compound	symmetry	system	functional	remark	E_f [eV per atom]
TiGeO4	Pmn21	-	r2SCAN	doubtful: it includes the strain energy of another functional's geometry	-2.59
trigonal C8Si7Zr	No. 156	-	PET-OMat-S (machine-learned potential)	-	-0.14
orthorhombic ordered W0.5Mo0.5S2	No. 59	sheet, 1 monolayer	PBE+D3(BJ)	-	-0.90
trigonal ordered PtS0.5SeTe0.5	No. 156	sheet, 1 monolayer	PBE+D3(BJ)	-	-0.26
La2ScAlO6	R-3	-	SevenNet-l3i5 (machine-learned potential)	-	-3.40
monoclinic ordered In0.75Al0.25P	No. 8	-	SevenNet-l3i5 (machine-learned potential)	-	-0.33
HgInAlO4	R3m	-	PBEsol+D3(BJ)	doubtful: it includes the strain energy of another functional's geometry	-1.74
tetragonal ordered Ba0.5Ca0.5Hf0.75Ti0.25O3	No. 81	-	MACE-MPA-0 (machine-learned potential)	-	-3.42
Cd3Ga2SnO8	Cm	-	MACE-MPA-0 (machine-learned potential)	-	-1.59
tetragonal ordered Ba0.5Ca0.5Hf0.5Zr0.5O3	No. 82	-	PBEsol	-	-3.40
rhombohedral BiSbSeTe2	No. 160	-	LDA	doubtful: it includes the strain energy of another functional's geometry	-0.25
orthorhombic FK2O3P	No. 62	-	SevenNet-0 (machine-learned potential)	-	-2.45